[DFT (PBEsol)] Zr2CAl MAX phase in P63/mmc, (10-10) surface, 11.4 Å film: surface energy γ = 2.38 J/m^2